Computed values

crystal & symmetry & case & functional & remark & result \\
\hline
orthorhombic Sn$_7$GeO$_{16}$ & Immm, No. 71 & Al$_{\mathrm{Sn}}$ defect, site 2a at 0 0 0 & r²SCAN with HSE06 band edges & further charges may be stable & zero-phonon line for electron capture in charge state 0 1.87 eV; Franck–Condon relaxation energy on electron trapping by the 0 charge state 0.96 eV; avg. phonon energy (e⁻ capture at q = 0) 62 meV; Huang–Rhys factor S (lower bound, electron capture, q = 0) 15.5; configuration-coordinate crossing-point barrier for electron capture by the 0 charge state 0.21 eV; free-to-bound emission peak (radiative electron capture, initial q = 0) 0.91 eV \\
As2O5 & P41212 & C on O's site, site 8b at 0.02 0.76 0.67, in equilibrium with the phases into which the crystal would decompose & r²SCAN with HSE06 band edges & further charges may be stable & formation energy at the VBM for charge state 0 4.67 eV; formation energy at the VBM for charge state -1 7.99 eV; formation energy at the VBM for charge state -2 10.86 eV \\